Calculated properties

* Tb<sub>6</sub>HgSe<sub>4</sub>(10-1) slab (space group C2/m): r²SCAN+rVV10 surface energy 0.84 J m-2
* CoSn(11-20) slab (space group P6/mmm): r2SCAN surface energy 1.30 J m-2
* Sr<sub>5</sub>Al<sub>10</sub>Si<sub>14</sub>O<sub>48</sub>(011) slab (space group P1): r2SCAN (remark: may be polar) surface energy 1.48 J m-2
* Sc<sub>6</sub>IrSb<sub>2</sub>(21-30) slab (space group P-62m): r²SCAN+rVV10 surface energy 1.27 J m-2
* K<sub>2</sub>ZrTe<sub>3</sub>(110) slab (space group P2<sub>1</sub>/c): r²SCAN+rVV10 surface energy 0.31 J m-2
* Mn<sub>3</sub>Cu(111) slab (space group C2/m): r2SCAN surface energy 1.55 J m-2
* CdC<sub>4</sub>HO<sub>4</sub>N<sub>3</sub>·2H<sub>2</sub>O(10-1) slab (space group P2<sub>1</sub>/c): r²SCAN+rVV10 surface energy 0.47 J m-2
* LiSr<sub>2</sub>Fe<sub>2</sub>N<sub>3</sub>(111) slab (space group C2/c): r2SCAN surface energy 0.79 J m-2
* Ca<sub>2</sub>LaGeN(110) slab (space group P4/mmm), different surface termination: r²SCAN+rVV10 surface energy 1.57 J m-2
* AgRhTe<sub>4</sub>(101) slab (space group P2/m): r²SCAN+rVV10 surface energy 0.62 J m-2
* Li<sub>2</sub>ZrN<sub>2</sub> (lithium zirconium nitride) (space group P-3m1), (0001)-oriented surface: LDA surface energy 0.62 J m-2
* PbIn<sub>16</sub>Ge<sub>7</sub>Te<sub>32</sub>(101) slab (space group I-4): r2SCAN surface energy 0.20 J m-2
* Cs<sub>2</sub>CdTe<sub>2</sub>(110) slab (space group Ibam): r²SCAN+rVV10 surface energy 0.22 J m-2
* Sc<sub>16</sub>AgAl<sub>47</sub>(001) slab (space group I4/mmm): r2SCAN surface energy 1.47 J m-2
* BaCu2SnS4 (space group P3121), (0001) surface: r²SCAN+rVV10 surface energy 0.66 J m-2
* ordered Ba<sub>0.5</sub>Sr<sub>0.5</sub>La<sub>4</sub>Si<sub>3</sub>O<sub>13</sub>(01-12) slab (space group P3): r2SCAN surface energy 1.05 J m-2
* PdInSb (space group F-43m), (111) surface: r2SCAN surface energy 0.59 J m-2
* CuHgSe<sub>2</sub>(110) slab (space group I-42d): r²SCAN+rVV10 surface energy 0.48 J m-2
* Ag<sub>2</sub>BeSiSe<sub>4</sub>(110) slab (space group Pc): r2SCAN surface energy 0.24 J m-2
* ordered CdTe<sub>0.2</sub>S<sub>0.8</sub>(120) slab (space group I-4): r²SCAN+rVV10 surface energy 0.52 J m-2
* Ca7Ti8SnO24 (space group I-4m2), (114) surface: r2SCAN surface energy 1.10 J m-2
* BaAl<sub>11</sub>(312) slab (space group I4<sub>1</sub>/amd): r2SCAN surface energy 0.83 J m-2
* Rb<sub>3</sub>BAs<sub>2</sub>(001) slab (space group C2/c): r2SCAN surface energy 0.24 J m-2
* Rh<sub>3</sub>Ge<sub>7</sub>(211) slab (space group Im-3m): r2SCAN surface energy 0.84 J m-2
* PaHfTc<sub>2</sub>(210) slab (space group Fm-3m): r²SCAN+rVV10 surface energy 2.19 J m-2
* K<sub>8</sub>Ag<sub>8</sub>Bi<sub>7</sub>ScCl<sub>40</sub>(112) slab (space group P-1): r2SCAN surface energy 0.12 J m-2
* HoGaGe(11-21) slab (space group P6<sub>3</sub>/mmc): r2SCAN (remark: perhaps lowered by a distortion) surface energy 0.76 J m-2
* Cu<sub>2</sub>Cd<sub>2</sub>In(01-12) slab (space group P-3m1): r2SCAN surface energy 0.95 J m-2
* Zn<sub>3</sub>Ta<sub>2</sub>O<sub>8</sub>(22-1) slab (space group C2/c): r2SCAN surface energy 0.93 J m-2
* Y<sub>2</sub>InSe(10-10) slab (space group P6<sub>3</sub>/mmc): r²SCAN+rVV10 surface energy 0.85 J m-2
* ScSbS<sub>3</sub>(001) slab (space group Pnma): r2SCAN surface energy 0.10 J m-2
* ordered Mg<sub>0.75</sub>Cd<sub>0.25</sub>S(110) slab (space group P-43m): r²SCAN+rVV10 surface energy 0.73 J m-2